* ZrTi3Si2Ge2 [Pm], -0.8% biaxial strain in the (010) plane: DFT-LDA D(E) averaged from about 0.2 eV below to about 0.2 eV above EF 0.422 states/eV per atom
* NbTiO4 [Pca21]: DFT (PBEsol) total magnetic moment per atom 0.1 μ_B/atom
* NbSi5C6 [P3m1], biaxial ε∥ = -0.8%, (0001) plane: PET-OMat-S (machine-learned potential) strain energy 2.358 meV/atom, mean in-plane normal stress in the tension-positive convention -4.311 GPa
* Cd2SSe [P3m1], +1% uniaxial strain along [11-20]: DFT (PBEsol) volume per atom 26 Å3/atom
* ordered Hf0.6Zr0.4N [C2/m], biaxial ε∥ = +1.5%, (001) plane: DFT (PBE) D(E) averaged from about 0.2 eV below to about 0.2 eV above EF 0.339 states/eV per atom, strain energy 8.104 meV/atom, mean in-plane normal stress in the tension-positive convention 7.358 GPa
* MnSrSO2 [P4/mmm]: DFT-LDA (remark: not the ground state) total magnetic moment per atom 0.6 μ_B/atom
* HgLiB2C2 [P-3m1]: PET-OMat-S (machine-learned potential) formation enthalpy 0.0 eV/atom
* GaCuS2 [P3m1]: DFT-LDA (remark: doubtful: it includes the strain energy of another functional's geometry) relative energy E_rel (reference: I-42d structure) 103.1 meV/atom